Simulation summary

- zinc monosulfide (ZnS) (space group P6_422, hexagonal): PBE mass density 4.427 g cm⁻³, average nearest-neighbour interatomic distance 2.397 Å, a 3.806 Å, lattice constant c 8.740 Å, avg. NN distance at the S site (4 neighbors) 2.397 Å [experiment: ZnS (phase not stated): density = 4.09 g/cm³ (300 K)]
- CuBiOTe (space group P4/nmm), +1% biaxial strain in the (100) plane: PBEsol E_strained − E_unstrained 1.305 meV per atom, mean biaxial stress (tension positive) 1.191 GPa